With r2SCAN+D3(BJ), we obtain for a sheet of alpha-TiCl3 (R-3) (1 layer) (remark: doubtful: the cells may be in different spin or electronic states, so their differences needn't come from the stated change) a cleaving energy of 0.14 J/m².
With SevenNet-0+D3(BJ) (machine-learned potential), we obtain for a two-dimensional (2D) nanosheet of Sc$_{2}$BiSbTe$_{6}$ (Pm) (1 layer) a cleaving energy of 0.45 J/m².